Calculated properties

Cl6 Na2 Pb1 Sr1 (R3, rhombohedral)
functional: r2SCAN with spin–orbit coupling
valence-band spin splitting: 0.00 meV
SOC-induced conduction-band spin splitting: 71 meV
conduction-band spin-splitting coefficient α: 0.36 eV Å

Cs2Mo2O5(HAsO4)2·H2O (P-1, triclinic)
functional: r2SCAN with spin–orbit coupling
valence-band spin splitting: 0.00 meV
linear-in-k valence-band spin-splitting parameter: 0.00 eV Å
SOC-induced conduction-band spin splitting: 0.00 meV
conduction-band spin-splitting coefficient α: 0.00 eV Å

F6 Hg1 Tl1 Y1 (P312, trigonal)
functional: r2SCAN with spin–orbit coupling
valence-band spin splitting: 6 meV
SOC-induced conduction-band spin splitting: 0.00 meV
conduction-band spin-splitting coefficient α: 0.07 eV Å

Ag1 Br4 Li1 Mg1 (Imma, orthorhombic)
functional: r2SCAN with spin–orbit coupling
valence-band spin splitting: 0.00 meV
linear-in-k valence-band spin-splitting parameter: 0.00 eV Å
SOC-induced conduction-band spin splitting: 0.00 meV
conduction-band spin-splitting coefficient α: 0.00 eV Å

Ag2CuPS4 (I-4)
functional: r2SCAN with spin–orbit coupling
valence-band spin splitting: 42 meV
SOC-induced conduction-band spin splitting: 0.00 meV

SrHPO3·H2O (P21/c)
functional: r2SCAN with spin–orbit coupling
valence-band spin splitting: 0.00 meV
linear-in-k valence-band spin-splitting parameter: 0.00 eV Å
SOC-induced conduction-band spin splitting: 0.00 meV
conduction-band spin-splitting coefficient α: 0.00 eV Å

C16H12FNO3 (P-1, triclinic)
functional: r2SCAN with spin–orbit coupling
valence-band spin splitting: 0.00 meV
linear-in-k valence-band spin-splitting parameter: 0.00 eV Å
SOC-induced conduction-band spin splitting: 0.00 meV
conduction-band spin-splitting coefficient α: 0.00 eV Å

BaSn2O3 (C2/c)
functional: r2SCAN with spin–orbit coupling
valence-band spin splitting: 0.00 meV
linear-in-k valence-band spin-splitting parameter: 0.00 eV Å
SOC-induced conduction-band spin splitting: 0.00 meV
conduction-band spin-splitting coefficient α: 0.00 eV Å

CsAg3Se2 (P-3m1)
functional: r2SCAN with spin–orbit coupling
valence-band spin splitting: 0.00 meV
linear-in-k valence-band spin-splitting parameter: 0.00 eV Å
SOC-induced conduction-band spin splitting: 0.00 meV
conduction-band spin-splitting coefficient α: 0.00 eV Å

Au2 S4 Sr1 (I4_1/a, tetragonal)
functional: r2SCAN with spin–orbit coupling
valence-band spin splitting: 0.00 meV
linear-in-k valence-band spin-splitting parameter: 0.00 eV Å
SOC-induced conduction-band spin splitting: 0.00 meV
conduction-band spin-splitting coefficient α: 0.00 eV Å

O2 Ra1 Tl2 (R-3m, rhombohedral)
functional: r2SCAN with spin–orbit coupling
valence-band spin splitting: 0.00 meV
linear-in-k valence-band spin-splitting parameter: 0.00 eV Å
SOC-induced conduction-band spin splitting: 0.00 meV
conduction-band spin-splitting coefficient α: 0.00 eV Å

C17H14BFN2O2 (P2_1, monoclinic)
functional: r2SCAN with spin–orbit coupling
valence-band spin splitting: 0.00 meV
SOC-induced conduction-band spin splitting: 0.00 meV